DFT results

MACE-MPA-0 (machine-learned potential) gives U3Si2B2 (I4/mmm) a Hill shear modulus of 44.25 GPa, an aggregate Young's modulus Y (VRH) of 113.1 GPa, an elastic stiffness constant C11 of 185.7 GPa, an elastic stiffness constant C12 of 139.9 GPa, an elastic stiffness constant C13 of 45.17 GPa and an elastic stiffness constant C33 of 75.16 GPa.